crystal, space group, system, lab value, functional, remark, computed band gap [eV]
tetragonal In2GaAl2N5, "I-4m2, no. 119", -, -, evGW@r²SCAN, -, 2.21
tetragonal CaRhGeSi2, "I4mm, no. 107", lattice fixed to that of SrRhGeSi2, -, LDA, -, 0.00
trigonal Rh3Cd2Sb, "P-3m1, no. 164", lattice fixed to that of Rh3Zn2Sb, -, LDA, -, 0.00
orthorhombic Zn6S5Se, "Pmm2, no. 25", -, -, LDA, -, 1.56
MgTiN2, R-3m, at 1.5 GPa, -, HSE06, -, 1.29
Zn2SeTe, P3m1, at 1 GPa, "ZnSe0.5Te0.5 (alloy, F-43m) at ambient pressure: band gap = 2.3 eV", RS-DDH, -, 1.51
BeZnSi2As4, I-42m, -, -, HISS, -, 1.49
hexagonal PbTe (lead telluride), "P63/mmc, no. 194", "ε_biax = +2.4% in the (11-20) plane, all other strains zero", unstrained PbTe (Fm-3m): band gap = 0.32 eV (298 K), PBEsol, doubtful: the gap is so narrow that the bands may be crossed or inverted, 0.08